DFT results

B3LYP-D4/C-PCM run on second transition state for cleavage of the Ga–N bond in the GaN cluster model Ga(OH)2(H2O)-NHGa(OH)2(H2O) by H2PO4⁻ in water, 3 further explicit waters, etchant at 1 mol/L, a path on which the metal first binds the new group; at this point: Ga-N breaks finished: r(Ga–N_leaving) = 2.852 Å, imaginary frequency (absolute value) = 153 1/cm
B3LYP-D4/C-PCM run on second TS of Cl⁻-induced Ga–N bond scission in aqueous Ga(OH)2(H2O)-NHGa(OH)2(H2O) (a molecular model of GaN), 3 further explicit waters, etchant at 1 mol/L, a path on which the metal first binds the new group; at this point: Ga-N breaks finished: r(Ga–N_leaving) = 2.961 Å, imaginary frequency (absolute value) = 111 1/cm
B3LYP-D4/C-PCM run on intermediate in the aqueous cleavage of the Ga-N bond of [Ga(OH)3-NH2]⁻ (a cluster model of GaN in an alkali) by F⁻, 3 further explicit waters, etchant at 1 mol/L, a path on which the metal first binds the new group; at this point: with the bond whole and a new group other than water on the metal (remark: continuum solvation is poor at so high a charge) finished: r(Ga–N_leaving) = 2.125 Å, Ga–F bond distance (new bond) = 1.956 Å, angle between the newly formed bond and the leaving-group bond = 176 °
B3LYP-D4/C-PCM run on first transition state in the aqueous cleavage of the Ga-N bond of [Ga(OH)3-NH2]⁻ (a cluster model of GaN in an alkali) by HF with H3O⁺, 3 further explicit waters, etchant at 1 mol/L, its parts already together, a path on which the metal first binds the new group; at this point: Ga-F forms finished: r(Ga–N_leaving) = 2.016 Å, imaginary frequency (absolute value) = 86 1/cm, gallium–fluorine separation along the forming bond = 2.696 Å, entering group–reaction centre–leaving group angle = 172 °